Simulation summary

the reaction H2O2* → 2 OH* on Mo(110) precovered with 2.3 (Cp) per nm², 1.75 nm² cell
functional: harmonic transition-state theory on r2SCAN+rVV10//rev-vdW-DF2
remark: the same calculation in rev-vdW-DF2 missed its lab check on clean surfaces' barriers; no saddle, as the path falls straight to the products; may be too fast, as any rise to the separated fragments isn't counted; a reactant or product has no intact minimum
log10(k_rev/s⁻¹) at 300 °C, per site at unit coverages: -33.8

reaction Rh(C2H4)2(Cp)* + O* → Rh(C2H4)2* + cyclo[CH(O)CHCHCHCH]* on Rh(100)
functional: harmonic transition-state theory on rev-vdW-DF2
remark: this method missed its lab check on barriers; the saddle is only one stage's, and another may be higher; DFT didn't follow the whole path
log10(k_rev/s⁻¹) at 300 °C, per site at unit coverages: -1.7